{"compound": "perovskite KTaO3 with 2 Nb for Ta in 8 formula units", "system": "one quasi-random cell, stress-free", "method": "DFT (LDA)", "remark": "not checked against measurements", "ΔE vs. 0.75 KTaO3 (perovskite) + 0.25 KNbO3 (perovskite) [meV per formula unit]": 2.5}